DFT results

With r2SCAN, we obtain for Pd12Cr3Mg [P4/mmm] a shortest Cr–Pd distance of 2.74 Å, a nearest-neighbour Pd–Pd distance of 2.75 Å and a shortest Mg–Pd distance of 2.76 Å.
With r2SCAN, we obtain for GdLi2IO6 [R-3] a shortest I–O distance of 1.88 Å, a shortest Li–O distance of 1.96 Å and a shortest Gd–O distance of 2.31 Å.
With r2SCAN, we obtain for LiRhGa2 [Fm-3m] a shortest Li–Ga distance of 2.60 Å and a shortest Rh–Ga distance of 2.60 Å.
Calculations on AgYTe2 [P2_1/c] with r2SCAN+rVV10 yield a shortest Ag–Te distance of 2.73 Å and a shortest Y–Te distance of 3.02 Å.
Calculations on Pd4AuSn [C2/m] with r2SCAN yield a nearest-neighbour Pd–Pd distance of 2.79 Å, a shortest Pd–Sn distance of 2.79 Å and a shortest Pd–Au distance of 2.82 Å.
With r2SCAN+rVV10, we obtain for Bi5ZrY3 [P6_3/mcm] a shortest Zr–Bi distance of 3.02 Å, a nearest-neighbour Bi–Bi distance of 3.19 Å and a shortest Y–Bi distance of 3.22 Å.
With r2SCAN+rVV10, we obtain for NpAcK2Se4 [P2/m] a shortest Np–Se distance of 2.98 Å, a shortest Ac–Se distance of 3.09 Å and a shortest K–Se distance of 3.29 Å.
With r2SCAN, we obtain for Cu2YTlF8 [I422] a shortest Cu–F distance of 1.89 Å, a shortest Y–F distance of 2.28 Å and a shortest Tl–F distance of 2.76 Å.
With r2SCAN, we obtain for Ca2RhIr3 [R-3m] a nearest-neighbour Ir–Ir distance of 2.64 Å, a shortest Rh–Ir distance of 2.68 Å and a shortest Ca–Rh distance of 3.10 Å.
Calculations on PdNbGe [Pnma] with r2SCAN yield a shortest Pd–Ge distance of 2.45 Å and a shortest Nb–Ge distance of 2.73 Å.
Calculations on PtSnS [P213] with r2SCAN yield a shortest Pt–S distance of 2.51 Å and a shortest Sn–S distance of 2.54 Å.
Calculations on Sr2IrAuN [P4/mmm] with r2SCAN yield a shortest Ir–N distance of 1.88 Å, a shortest Sr–N distance of 2.71 Å and a shortest Sr–Au distance of 3.30 Å.
Calculations on SnYKSe4 [P2_1] with r2SCAN+rVV10 yield a shortest Sn–Se distance of 2.48 Å, a shortest Y–Se distance of 2.93 Å and a shortest K–Se distance of 3.25 Å.
With r2SCAN+rVV10, we obtain for RbPu2S6 [Immm] a nearest-neighbour S–S distance of 2.08 Å, a shortest Pu–S distance of 2.77 Å and a shortest Rb–S distance of 3.39 Å.
With r2SCAN, we obtain for CoPd6Cu [C2/m] a shortest Co–Pd distance of 2.70 Å, a nearest-neighbour Pd–Pd distance of 2.70 Å and a shortest Pd–Cu distance of 2.71 Å.
Calculations on LaCo4Sn6 [I-42m] with r2SCAN yield a shortest Co–Sn distance of 2.51 Å and a shortest La–Co distance of 3.26 Å.
With r2SCAN, we obtain for ZnIrRhNb [I-4m2] a shortest Nb–Ir distance of 2.70 Å, a shortest Nb–Rh distance of 2.70 Å and a shortest Rh–Zn distance of 2.70 Å.
With r2SCAN, we obtain for GeIrO4 [Cmmm] a shortest Ge–O distance of 1.88 Å and a shortest Ir–O distance of 1.98 Å.
Calculations on CsSrVO4 [P21/m] with r2SCAN yield a shortest V–O distance of 1.70 Å, a shortest Sr–O distance of 2.49 Å and a shortest Cs–O distance of 3.09 Å.
With r2SCAN, we obtain for Sn2Ga2In [P4/mbm] a shortest Ga–Sn distance of 2.96 Å and a shortest In–Ga distance of 3.24 Å.
With r2SCAN+rVV10, we obtain for SrSnSe3 [P21/c] a shortest Sn–Se distance of 2.57 Å and a shortest Sr–Se distance of 3.12 Å.
With r2SCAN+rVV10, we obtain for CHO [P-1] a shortest H–O distance of 0.97 Å, a shortest C–H distance of 1.08 Å, a shortest C–O distance of 1.23 Å and a nearest-neighbour C–C distance of 1.39 Å.
Calculations on RhHfSi [Pnma] with r2SCAN yield a shortest Rh–Si distance of 2.43 Å and a shortest Hf–Si distance of 2.77 Å.
Calculations on CsRbAu2ZrTe4 [P2] with r2SCAN+rVV10 yield a shortest Au–Te distance of 2.77 Å, a shortest Zr–Te distance of 2.77 Å, a shortest Cs–Te distance of 3.82 Å and a shortest Rb–Te distance of 3.83 Å.
Calculations on TcFrO4 [I4_1/amd] with r2SCAN yield a shortest Tc–O distance of 1.71 Å and a shortest Fr–O distance of 3.20 Å.
With r2SCAN+rVV10, we obtain for TiGaSe3 [P2_1/m] a shortest Ga–Se distance of 2.35 Å and a shortest Ti–Se distance of 2.53 Å.
With r2SCAN, we obtain for K4H5PO16S3 [P1] a shortest H–O distance of 1.01 Å, a shortest S–O distance of 1.46 Å, a shortest P–O distance of 1.49 Å and a shortest K–O distance of 2.68 Å.
Calculations on PdAgF6 [Cc] with r2SCAN yield a shortest Pd–F distance of 1.89 Å and a shortest Ag–F distance of 2.08 Å.
Calculations on Ni8Pt6Ga [P-1] with r2SCAN yield a shortest Ni–Pt distance of 2.54 Å, a nearest-neighbour Ni–Ni distance of 2.57 Å and a shortest Pt–Ga distance of 2.57 Å.
With r2SCAN, we obtain for Hf3Ni7P4 [C2/m] a shortest Ni–P distance of 2.25 Å and a shortest Hf–P distance of 2.68 Å.
With r2SCAN+rVV10, we obtain for Li4Sm3TbTe8 [R-3m] a shortest Li–Te distance of 3.04 Å, a shortest Tb–Te distance of 3.09 Å and a shortest Sm–Te distance of 3.12 Å.
Calculations on IrRhO4 [I4_1md] with r2SCAN yield a shortest Ir–O distance of 1.94 Å and a shortest Rh–O distance of 1.96 Å.